We ran vdW-DF3-opt2 on 1T-TiS2 and found that its crystallographic density D_x is 3.34 g/cm^3 and its density of states at the Fermi level is 0.15 per eV per atom. As measured, it has a density of 3.28 g/cm³.

When cubic Ca3SnSe4 [Pm-3m] is calculated with r2SCAN+rVV10, the electron DOS mass is 0.61 m_0, the smallest principal value of the conduction-band effective mass tensor is 0.19 m_0, the electron effective mass in the heaviest direction is 0.19 m_0, the vertical energy gap from the conduction band edge to the next band up is 0.00 eV, the valence-band DOS effective mass is 0.03 m_0 and the m_h* along the lightest direction is 0.04 m_0.

When monoclinic Rb2ZnGeO4 [Pc] is calculated with r2SCAN meta-GGA, the crystallographic density D_x is 4.68 g/cm^3, the decomposition energy ΔE_d (compound minus competing phases) is 9 meV per atom and the cohesive energy (E_coh) is 4.12 eV atom⁻¹.

When Li2RhGe [Fm-3m] is calculated with r2SCAN meta-GGA, the highest zone-centre vibrational wavenumber excluding the longitudinal-optical (LO) shift is 473 cm⁻¹, the wavenumber of the softest optical phonon is 81 cm⁻¹ and the phonon ω_rms is 330 cm⁻¹.